[HSE06 on r2SCAN geometries] amorphous Ga-Zn-O with Ga:Zn = 1:2, Zn atom (bonded to 4 O; to 5 O without the defect; 2.16 Å from the defect) at an O vacancy (charge 0; the missing O was bonded to 1 Ga and 3 Zn; nearest metals Zn at 1.5 Å, Ga at 1.7 Å, Zn at 2.2 Å, Zn at 2.2 Å and Zn at 3.3 Å) (remark: such values missed their lab check; a learned potential made the glass): C_Q (e²qQ/h) of ⁶⁷Zn = 24.4 MHz
[HSE06 on r2SCAN geometries] amorphous Ga-Zn-O with Ga:Zn = 1:5, Zn atom (bonded to 4 O; 3.46 Å from the defect) at an O vacancy (charge 0; the missing O was bonded to 1 Ga and 3 Zn; nearest metals Zn at 1.4 Å, Zn at 1.8 Å, Zn at 1.9 Å, Ga at 3.0 Å and Zn at 3.4 Å) (remark: such values missed their lab check; a learned potential made the glass; includes a lasting rearrangement of the glass): C_Q (e²qQ/h) of ⁶⁷Zn = 21.1 MHz
[DFT-r2SCAN] a-InGaZnO (In:Ga:Zn = 2:1:3), Zn atom (bonded to 5 O; 3.64 Å from the defect) at interstitial H (charge +1; as a hydroxyl; nearest metals In at 2.5 Å, Zn at 2.6 Å, In at 2.6 Å, Zn at 2.7 Å and Zn at 2.8 Å) (remark: such values missed their lab check; a learned potential made the glass; the sign means little, as η is near 1): C_Q (e²qQ/h) of ⁶⁷Zn = 14.7 MHz, asymmetry parameter of the nuclear quadrupole interaction = 0.99
[HSE06 on r2SCAN geometries] amorphous Ga-Zn oxide (Ga:Zn = 1:1), Zn atom (with a share of the trapped electrons; neighbours O at 1.88, 2.09 and 2.23 Å; nearest metal Ga at 2.34 Å; 1.87 Å from the defect) at an O vacancy (charge 0; the missing O was bonded to 2 Ga and 1 Zn; nearest metals Ga at 1.4 Å, Zn at 1.9 Å, Ga at 2.0 Å, Ga at 3.3 Å and Ga at 3.4 Å) (remark: such values missed their lab check; a learned potential made the glass): C_Q (e²qQ/h) of ⁶⁷Zn = -35.0 MHz, asymmetry parameter of the nuclear quadrupole interaction = 0.62
[DFT-r2SCAN] amorphous In-Zn-O with In:Zn = 1:2, Zn atom (bonded to 4 O at 1.90 to 2.09 Å), defect-free quenched configuration #6 (remark: such values missed their lab check; a learned potential made the glass): C_Q (e²qQ/h) of ⁶⁷Zn = 26.0 MHz, asymmetry parameter of the nuclear quadrupole interaction = 0.44
[DFT-r2SCAN] a-InGaZnO (In:Ga:Zn = 3:2:1), Zn atom (bonded to 5 O at 1.96 to 2.27 Å), defect-free quenched configuration #3 (remark: such values missed their lab check; a learned potential made the glass): C_Q (e²qQ/h) of ⁶⁷Zn = -19.2 MHz, asymmetry parameter of the nuclear quadrupole interaction = 0.60
[DFT-r2SCAN] amorphous Ga-Zn oxide (Ga:Zn = 2:1), Zn atom (bonded to 4 O; 3.06 Å from the defect) at interstitial H (charge +1; as a hydroxyl; nearest metals Zn at 2.4 Å, Ga at 2.4 Å, Ga at 2.5 Å, Zn at 2.6 Å and Ga at 2.7 Å) (remark: such values missed their lab check; a learned potential made the glass): C_Q (e²qQ/h) of ⁶⁷Zn = -9.8 MHz, asymmetry parameter of the nuclear quadrupole interaction = 0.59
[HSE06 on r2SCAN geometries] amorphous In-Zn-O with In:Zn = 1:5, Zn atom (bonded to 4 O at 1.91 to 2.05 Å) (the higher in coupling of 2 such), defect-free quenched configuration #4 (remark: such values missed their lab check; a learned potential made the glass): C_Q (e²qQ/h) of ⁶⁷Zn = 23.6 MHz